Formula, Space group, Functional, Electron effective mass m* [m0]
CdCsO4P, P2_1, r2SCAN meta-GGA, 0.51
O5Rb5Sb, C2, r2SCAN meta-GGA, 0.44
AlH5Sr, Pbcm, r2SCAN meta-GGA, 0.63
CdGe2O5, P-1, r2SCAN meta-GGA, 0.27